DFT results

Q: What does r²SCAN ΔSCF on r²SCAN+rVV10 geometries give for a surface Al atom (bonded to 3 N, and to C of the adsorbate; 1.8 Å below the adsorbate-free surface's top heavy atom) beside intact adsorbed CO on AlN(0001) with 3/4 ML of F (1 ML = one per top-layer Al atom) (surface coverage 1.00 nm⁻²) (remark: its lab check passed, but had no case like this; the slab has an unscreened polarization field; the slab's own field lowers the top's lines by roughly 0.55 eV against the substrate's; its calibration, in a metal, may not carry over; a bond of the surface opens)?
A: The core-level Al 2p3/2 binding energy (from the vacuum level of the adsorbate-free surface, calibrated to one measured line) is 80.51 eV.

Q: What does PBEsol ΔSCF on r²SCAN+rVV10 geometries give for an Al atom (in CH3AlClO3; bonded to O and Cl, and to 3 O of the surface) of the adsorbed product of the step O-AlMeCl* + O3 → O-AlCl(OOOMe)* (earlier: AlMe2Cl monomer binds at O-H and loses Me as CH4) on α-Al2O3 (0001) (hydroxylated, bridging OH: 15.3 nm⁻²) (surface coverage 0.73 nm⁻²) (remark: its lab check passed, but had no case like this; its calibration, in a metal, may not carry over; the product may have lower forms)?
A: The core-level Al 2p3/2 binding energy (from the vacuum level of the adsorbate-free surface, calibrated to one measured line) is 78.20 eV.